{"compound": "CoAl3Cu2", "space_group": "P4mm", "system": "at 1.5 GPa", "method": "DFT (LDA)", "average DOS within approximately ±0.2 eV of the Fermi level [states/eV per atom]": 0.498}
{"compound": "CuAl2", "space_group": "I4/mmm", "method": "LDA (VWN)+SOC", "average DOS within approximately ±0.2 eV of the Fermi level [states/eV per atom]": 0.364, "mean Fermi velocity ⟨v_F⟩ [10⁵ m/s]": 11.57}
{"compound": "Th3Ge2", "space_group": "P4/mbm", "system": "-2.25% biaxial (001) strain at constant perpendicular cell length", "method": "r²SCAN+SOC", "average DOS within approximately ±0.2 eV of the Fermi level [states/eV per atom]": 0.779}
{"compound": "Ba2TiTaO6", "space_group": "P4/mmm", "system": "[001] axis strained uniaxially by +0.8%", "method": "DFT-PBE", "average DOS within approximately ±0.2 eV of the Fermi level [states/eV per atom]": 0.233}